First-principles data

Crystal; System; Functional; Remark; Result
gas-phase reaction SiCl3(OiPr) → SiCl3 + OiPr; -; PBE0-D3(BJ); not checked against measurements; "BDE_298 468.5 kJ/mol; entropy of reaction at 298 K and 1 bar 188 J/(mol K)"
the gas-phase reaction Ni(CO)3(py) → Ni(CO)2(py) + CO; py: pyridine; r2SCAN-D4//PBE0-D3(BJ); this method missed its lab check; BDE_298 132.4 kJ/mol